First-principles data

[r²SCAN ΔSCF on HSE06 geometries] a-HfO2-coated a-Al2O3, O atom (bonded to 1 Al at 1.74 Å and 2 Hf at 2.09 to 2.32 Å; 2.6 Å from the defect's centre; 1.0 Å into the amorphous HfO2 from the interface) at an O vacancy with added H (charge -1; 0.3 Å into the amorphous HfO2 from the interface) in a stack (remark: atoms' shifts narrowly missed their lab check; one small model of the interface; includes a wider rearrangement of the stack): core-level shift (CLS) of O 1s from its mean binding energy inside the pristine (defect-free) amorphous HfO2 = 0.15 eV
[r²SCAN+rVV10 on r²SCAN geometries] fluorinated bixbyite In2O3(111) (3.4 bridging F nm⁻²), recoil ejection of O from the surface, PKA: O with 3 O–In bonds to the surface, depth from topmost atom: 0.63 Å, direction: outward normal, cell: 1.78 nm², temperature: 0 K (remark: not checked against measurements): neutral O removal energy at frozen geometry = 6.33 eV
[DFT-PBEsol] bare molybdenum (110) substrate, band of the C-H stretch of CH3 bonded to three Mo (one mode per cell) at the reacting site before the step Me* → CH2* + H* (earlier: Me is adsorbed alone), lateral cell size 1.1 nm² (remark: not checked against measurements): surface-normal component of the infrared intensity per cell = 0.1 km/mol
[ωB97X-D3(BJ)] gas-phase formation of HfClF3 and SiCl3F from HfF4 and SiCl4 via ligand exchange: ΔS_rxn at 298 K and 1 bar = 22.7 J/(mol K), zero-point energy difference (products minus reactants) = 1.3 kJ mol⁻¹
[DFT-r2SCAN] hexagonal Ru (P63/mmc), Mn-N pair (Mn on Ru's site and interstitial N), 1.90 Å pair in a 96-site cell, 2 host atoms common to both first shells, N–Ru coordination number 5 (remark: the functionals find different magnetic states): local magnetic moment on Mn = 3.02 Bohr magnetons, local magnetic moment on N = 0.05 Bohr magnetons
[r²SCAN+rVV10] hydroxylated (-111) face of monoclinic-phase HfO2 with singly coordinated OH at 2.3 nm⁻² and bridging OH at 2.3 nm⁻², band of the Hf-O stretch of OH bonded to Hf (mixed with the torsion of OH bonded to Hf; one mode per cell) at the reacting site before the step O-H* + GaEt3 → O-GaEt2* + C2H6, lateral cell size 1.3 nm² (remark: not checked against measurements): surface-normal component of the infrared intensity per cell = 2.7 km/mol
[DFT-r2SCAN] Ge- and Ce-codoped o-Hf0.5Zr0.5O2 (Pca2₁), Ge at 6.25% and Ce at 6.25% of the cation sublattice, stress-free, single Hf14Zr14Ge2Ce2O64 special quasirandom structure, lowest-barrier path found without constraints for polarization reversal in 32 formula units (remark: not checked against measurements; the path passes a structure below both polar states; its saddle is one of uniform reversal): energy barrier for polarization reversal = 5.7 meV per formula unit
[DFT-r2SCAN] amorphous In-Zn oxide (In:Zn = 5:1), Zn atom (bonded to 5 O; 2.67 Å from the defect) at interstitial H (charge -1; as H on metal; nearest metals In at 1.9 Å, In at 2.0 Å, Zn at 2.7 Å, In at 2.9 Å and In at 3.5 Å) (remark: not checked against measurements; a learned potential made the glass; usually not the lowest form at this charge; includes a lasting rearrangement of the glass; without the cell's charged background, about 0.2 eV higher per unit of positive charge; with the core hole its sign may differ): Zn 1s BE shift (initial state only) vs. mean Zn BE of the defect-free film = -0.49 eV, initial-state chemical shift of the Zn 1s XPS binding energy from the same atom's defect-free value = 0.09 eV
[ωB97M-V/SMD//B3LYP-D4] first transition state in the aqueous oxidation of the Si-H bond of SiH(NH2)2-H (a cluster model of hydrogen-rich nitride or polysilazane) by H2O2, 3 further explicit waters, etchant at 1 mol/L, multistep oxidation; at this point: Si-O forms and 2 H transfers: WBI of the Si–H bond to the leaving group = 0.89, net atomic charge of the silicon centre from intrinsic atomic orbitals = 1.24 e, intrinsic atomic orbital (IAO) charge of the departing hydrogen = -0.18 e, Wiberg bond index (WBI) for the incipient Si–O bond = 0.19
[DFT-HSE06] monoclinic ZrO2 (P21/c), Nb-on-Zr substitution neighboring a Sr-on-Zr substitution (NbZr–SrZr), charge -2, spin 1/2, about C1 symmetry, nucleus: Zr with 7 O at 2.06 to 2.27 Å, 3.41 Å from the atom with the most spin (remark: hardly checked against measurements for such a metal; the isotropic part lacks core polarization): ⁹¹Zr anisotropic hyperfine coupling constant b (A∥ = a + 2b) = -0.46 MHz
[rev-vdW-DF2 with HSE06 band edges] cubic ordered AlSb0.75As0.25 (P-43m), P-on-As substitution (PAs), ordered alloy, chemical potentials referenced to the elemental phases (remark: not checked against measurements): ΔHf (EF = E_VBM + Eg/2) = -0.12 eV, preferred defect charge q with the electron chemical potential at mid-gap = 0.00 e
[r²SCAN-D4/SMD//B3LYP-D4] breaking of the Ti-O bond in a cluster model of TiO2, Ti(OH)2F-OTi(OH)3, on reaction with H3PO4 in the aqueous phase, pathway with the entering group first bound to the metal, at 1 M etchant with 3 more explicit waters (remark: this method missed its lab check; the change with temperature is unreliable; the vibrations don't confirm a saddle; the metal has fewer neighbors than in many solids, so may react far more easily than its film; the metal may hold too few waters; ωB97M-V's barriers on metals are below measured ones; forms with a further bridge, which can be much lower, were left out): log10 of the Eyring rate constant per bond (s⁻¹) at 80 °C and 1 M etchant = 5.8, log10 of the Eyring rate constant per bond (s⁻¹) at 160 °C and 1 M etchant = 6.9